DFT results

Compound; System; Method; Remark; Result
Pt(MeCp)Me3 adsorbed on bare Si0.5Ge0.5(100), with buckled dimers (p(2×2)); coverage 0.82 per nm², intact; rev-vdW-DF2//r2SCAN+rVV10; "the same calculation in r2SCAN+rVV10 missed its lab check; partly dissociated, with a bond stretched by over 18%; one random arrangement of the alloy; at best metastable, as a reacted form is lower in r2SCAN+rVV10"; adsorption energy, defined as E(adsorbate/surface) − E(surface) − E(free adsorbate) -1.58 eV
TiI₄ adsorbed on H-terminated Si(100)-(2×1) with one H per dimer atom; coverage 0.85 per nm², intact; ωB97M-V//r2SCAN+rVV10; not checked against measurements; adsorption energy, defined as E(adsorbate/surface) − E(surface) − E(free adsorbate) -0.60 eV
SiH₃Cl on β-Si₃N₄(0001) with surface coverages of 6.0 NH₂/nm² and 6.0 NH/nm²; coverage 0.67 per nm², intact; HSE06-D3//r2SCAN+rVV10; not checked against measurements; adsorption energy, defined as E(adsorbate/surface) − E(surface) − E(free adsorbate) -0.56 eV
N,N'-dimethyl-2,4-pentanediimine (enamine) adsorbed on bare Cu(111); coverage 1.14 per nm², intact; rev-vdW-DF2; the same calculation in r2SCAN+rVV10 missed its lab check; adsorption energy, defined as E(adsorbate/surface) − E(surface) − E(free adsorbate) -1.14 eV
MoO₂Cl₂ adsorbed on clean cubic TaN(100) (distorted); coverage 0.65 per nm², intact; r2SCAN+rVV10; "this method missed its lab check; the thin slab distorts; the surface is metastable, as it has a lower form"; adsorption energy, defined as E(adsorbate/surface) − E(surface) − E(free adsorbate) -6.75 eV
WF₆ on the hydroxylated (-111) facet of monoclinic-phase ZrO₂ bearing 4.5 bridging OH nm⁻²; coverage 0.75 per nm², intact; RPBE-D3//r2SCAN+rVV10; "not checked against measurements; a bond of the surface opens"; adsorption energy, defined as E(adsorbate/surface) − E(surface) − E(free adsorbate) -1.52 eV
SiMe3Cl adsorbed on hydroxylated bixbyite Y2O3(111), with 3.1 bridging OH per nm²; coverage 0.52 per nm², intact; HSE06-D3//r2SCAN+rVV10; "not checked against measurements; at best metastable, as a reacted form is lower in r2SCAN+rVV10"; adsorption energy, defined as E(adsorbate/surface) − E(surface) − E(free adsorbate) -0.90 eV
N₂H₄ adsorbed on the Ir(111) surface; -; RPBE//rev-vdW-DF2; the same calculation in rev-vdW-DF2 missed its lab check; "energy of adsorption (negative = exothermic) -0.74 eV; E_f (vs. NH₃(g), H₂(g)) 1.27 eV"
RuCp2 adsorbed on fluorinated α-Al2O3(0001), with 15.3 bridging F per nm²; coverage 0.73 per nm², intact; r2SCAN+rVV10; not checked against measurements; adsorption energy, defined as E(adsorbate/surface) − E(surface) − E(free adsorbate) -0.42 eV
N2H4 adsorbed on α-cristobalite SiO2(101) with 2.4 OSiMe3 and 2.4 OH per nm²; coverage 0.61 per nm², intact; RPBE-D3//r2SCAN+rVV10; "not checked against measurements; one of several forms of this termination"; adsorption energy, defined as E(adsorbate/surface) − E(surface) − E(free adsorbate) -0.80 eV
SiMe3(NMe2) adsorbed on fluorinated monoclinic HfO2(-111), with 18.3 F per nm²; coverage 0.76 per nm², intact; ωB97M-V//r2SCAN+rVV10; "not checked against measurements; the surface is metastable, as it has a lower form; a bond of the surface opens"; adsorption energy, defined as E(adsorbate/surface) − E(surface) − E(free adsorbate) -1.17 eV
ZrCp(NMe2)3 adsorbed on bare Ge(100), with buckled dimers (p(2×2)); coverage 0.78 per nm², intact; r2SCAN+rVV10; this method missed its lab check; adsorption energy, defined as E(adsorbate/surface) − E(surface) − E(free adsorbate) -2.08 eV
atomic O adsorbed on fluorinated wurtzite ZnO(0001), with 5.6 bridging F per nm²; coverage 0.92 per nm²; r2SCAN+rVV10; "not checked against measurements; the slab has an unscreened polarization field; a bond of the surface opens"; "adsorption energy, defined as E(adsorbate/surface) − E(surface) − E(free adsorbate) -2.09 eV; ΔE_ads relative to ½ O₂(g) 0.74 eV"
MoO2Br adsorbed on Mo(111); -; r2SCAN+rVV10//rev-vdW-DF2; the same calculation in rev-vdW-DF2 missed its lab check; "energy of adsorption (negative = exothermic) -7.53 eV; E_f (vs. Mo(s), HBr(g), H₂O(g), H₂(g)) -5.66 eV"
GaMe3 adsorbed on 4H-SiC(0001), with one OH on each top Si atom; coverage 1.02 per nm², intact; HSE06-D3//r2SCAN+rVV10; "not checked against measurements; an idealized termination"; adsorption energy, defined as E(adsorbate/surface) − E(surface) − E(free adsorbate) -0.59 eV
NH₃ on H-terminated diamond(100)-(2×1), one H per dimer atom; coverage 0.99 per nm², intact; RPBE-D3//r2SCAN+rVV10; not checked against measurements; adsorption energy, defined as E(adsorbate/surface) − E(surface) − E(free adsorbate) -0.15 eV